Computed values

Task: estimate the r2SCAN+rVV10 result for Nb6GaSn (Pm-3, no. 200) (remark: the magnetic order is undecided).
Answer: total magnetic moment per atom 0.2 μB per atom